| Crystal | Symmetry | Case | Functional | Remark | Substitution energy [eV] |
|---|---|---|---|---|---|
| rhombohedral Rb$_{2}$KAu$_{3}$Bi$_{2}$ | R-3m, rhombohedral | substitutional Sn on the Bi site, 1 of 8 replaced | LDA | doubtful | 0.36 |
| 1T'-TaTe$_{2}$ | C2/m, monoclinic | substitutional Ti on the Ta site (site 1 of 2), 1 of 9 replaced | TM | doubtful: it includes the strain energy of another functional's geometry | -0.66 |
| gamma-CuTi-type TiAg | - | substitutional Cd on the Ag site, 1 of 16 replaced | r²SCAN+rVV10 | - | -0.11 |
| tetragonal Ag$_{2}$GaAlO$_{4}$ | I-4, tetragonal | substitutional Zn on the Ga site, 1 of 4 replaced | HSE | doubtful: it includes the strain energy of another functional's geometry | 3.47 |
| MoP2 | Cmc21 | Br substituting for P (4-fold site), 1 in 24 | HSE | - | 2.71 |
| tetragonal Zr$_{2}$N | I4$_{1}$/amd, tetragonal | substitutional O on the N site, 1 of 10 replaced | r²SCAN+D3(BJ)-ATM | - | -1.60 |
| Ra2CaBi2 | Cc | Rb substituting for Ra (5-fold site), 1 in 12 | PET-MAD-S 1.6 (machine-learned potential) | - | 0.80 |
| InGaAl2Sb4 | P-42m | Sn substituting for In, 1 in 6 | HSE | doubtful | 0.33 |
| tetragonal Pd$_{2}$AgCu$_{5}$ | I4/mmm, tetragonal | substitutional Ga on the Cu site (next to 2 Ag, 6 Cu and 4 Pd), 1 of 20 replaced | r²SCAN+rVV10+SOC | doubtful: it includes the strain energy of another functional's geometry | -1.12 |
| Cs2SrSn2S4 | C2/m | Al substituting for Sn, 1 in 6 | PET-OMAD-S (machine-learned potential) | - | -0.52 |
| infinite-layer SrCuO$_{2}$ | - | substitutional Bi on the Cu site, 1 of 8 replaced | r²SCAN+SOC | - | 0.78 |
| PdAgF6 | P-1 | Cl substituting for F (site 1 of 6), 1 in 36 | SevenNet-0 (machine-learned potential) | doubtful | 1.17 |
| Zr2Ti2GeSi | P4mm | Al substituting for Si, 1 in 4 | r²SCAN | - | 1.62 |
| YSc3In2N6 | P3m1 | S substituting for N (site 1 of 6), 1 in 24 | r²SCAN | doubtful | 0.85 |
| trigonal Hf$_{6}$PtSe$_{2}$ | P31m, trigonal | substitutional P on the Se site, 1 of 12 replaced | SevenNet-l3i5 (machine-learned potential) | - | -0.79 |
| OII-HfO$_{2}$ | - | substitutional Cd on the Hf site, 1 of 8 replaced | LDA | doubtful: it includes the strain energy of another functional's geometry | 11.13 |